1. the reaction SiH2Cl2* → SiH2Cl* + Cl* on Ni/Si-terminated NiSi(111) precovered with 1.7 CH2CHCH2 per nm², 1.16 nm² cell: harmonic transition-state theory on RPBE//rev-vdW-DF2 (remark: the saddle is mainly another motion than the bond's breaking) lg(k_rev/s⁻¹) at 300 °C, site-normalised, unit coverages -2.2
2. CH3CH2OH* → CH2CH2OH* + H* on Ru(0001) precovered with 9.8 CO/nm², A = 1.02 nm²: harmonic transition-state theory on RPBE//rev-vdW-DF2 lg(k_rev/s⁻¹) at 300 °C, site-normalised, unit coverages 4.9
3. the reaction Hf(CH3)2Cp2* + H* → Hf(CH3)2(Cp)* + CpH* on Hf/N-terminated HfN(100): harmonic transition-state theory on rev-vdW-DF2 (remark: this method missed its lab check on barriers; the saddle is only one stage's, and another may be higher; DFT didn't follow the whole path) lg(k_rev/s⁻¹) at 300 °C, site-normalised, unit coverages -8.4
4. CH2N* → CH2* + N* on Al/Cu-terminated θ-CuAl2(101): harmonic transition-state theory on r2SCAN+rVV10//rev-vdW-DF2 (remark: the same calculation in rev-vdW-DF2 missed its lab check on barriers; the surface itself rearranges; a lower minimum than the products' lies just after the saddle) lg(k_rev/s⁻¹) at 300 °C, site-normalised, unit coverages -2.6
5. reaction MoCp(CO)(NO)* → MoCp(CO)* + NO* on Mo(111): harmonic transition-state theory on RPBE//rev-vdW-DF2 (remark: an adsorbate's ring lies on the surface, and has nearly left its metal; the saddle has no imaginary mode on a rigid slab) lg(k_rev/s⁻¹) at 300 °C, site-normalised, unit coverages 8.8
6. elementary step SiH3Cl* → SiH2Cl* + H* on the Co/Si-terminated CoSi(100) surface precovered by 1.3 iPr-amd nm⁻², 1.56 nm² cell, iPr-amd: N,N'-diisopropylacetamidinate: harmonic transition-state theory on rev-vdW-DF2 (remark: this method missed its lab check on clean surfaces' barriers) lg(k_rev/s⁻¹) at 300 °C, site-normalised, unit coverages 8.3, log10 of the reactive sticking coefficient at 300 °C, neglecting site blocking by the layer 0.0
7. the reaction IrO(EtCp)* → Ir(EtCp)* + O* on Ir(100): harmonic transition-state theory on r2SCAN+rVV10//rev-vdW-DF2 (remark: the same calculation in rev-vdW-DF2 missed its lab check on barriers) lg(k_rev/s⁻¹) at 300 °C, site-normalised, unit coverages 3.2
8. reaction Al(iPr-amd)(CH3)2* → Al(iPr-amd)(CH3)* + CH3* on Co(0001), iPr-amd: N,N'-diisopropylacetamidinate: harmonic transition-state theory on RPBE//rev-vdW-DF2 (remark: no saddle, as the path falls straight to the products) lg(k_rev/s⁻¹) at 300 °C, site-normalised, unit coverages -4.2, log10 of the fraction of gas-phase collisions with the surface that lead to reaction at 300 °C -29.5
9. Al(CH3)3I* → Al(CH3)3* + I* on D0₂₃-ZrAl3(110), Al-terminated: harmonic transition-state theory on optB88-vdW//rev-vdW-DF2 (remark: the same calculation in rev-vdW-DF2 missed its lab check on barriers; only an estimate, as no saddle converged) lg(k_rev/s⁻¹) at 300 °C, site-normalised, unit coverages 8.9
10. reaction Rh(CH2CHCCH2)(Cp)* → Rh(Cp)* + CH2CHCCH2* on Rh(211): harmonic transition-state theory on rev-vdW-DF2 (remark: this method missed its lab check on barriers; an adsorbate's ring lies on the surface, and has nearly left its metal) lg(k_rev/s⁻¹) at 300 °C, site-normalised, unit coverages 10.9
11. the reaction SiH4* → SiH3* + H* on Si-terminated TaSi2(10-12) precovered with 3.9 N(CH3)2 per nm², 1.53 nm² cell: harmonic transition-state theory on r2SCAN+rVV10//rev-vdW-DF2 (remark: the same calculation in rev-vdW-DF2 missed its lab check on clean surfaces' barriers; the surface itself rearranges; the layer rearranges into a higher form than its reference, and a lower one may exist) lg(k_rev/s⁻¹) at 300 °C, site-normalised, unit coverages 7.4
12. the reaction AlCpI2* → AlI2* + (Cp)* on Al/Cu-terminated η2-CuAl(001) (axes b < c < a): harmonic transition-state theory on r2SCAN+rVV10//rev-vdW-DF2 (remark: the same calculation in rev-vdW-DF2 missed its lab check on barriers) lg(k_rev/s⁻¹) at 300 °C, site-normalised, unit coverages 5.5, log10 of the fraction of gas-phase collisions with the surface that lead to reaction at 300 °C 0.0
13. bond scission step MoN(CO)3* → Mo(CO)3* + N* on the Mo/N-terminated (001) facet of β-Mo2N: harmonic transition-state theory on optB88-vdW//rev-vdW-DF2 (remark: the same calculation in rev-vdW-DF2 missed its lab check on barriers; a ligand is bound by another atom than usual) lg(k_rev/s⁻¹) at 300 °C, site-normalised, unit coverages 8.1